Simulation summary

GLLB-SC gives ZrPN3 in Amm2 (remark: doubtful) a harmonic average of the effective mass of holes over crystal directions of 0.925 m_0.
MS2 predicts that MoSeO4 in P2/m has a D(E) averaged from about 0.4 eV below to about 0.4 eV above EF of 0.261 states/eV per atom and a maximum site-projected spin moment of 1.283 μ_B.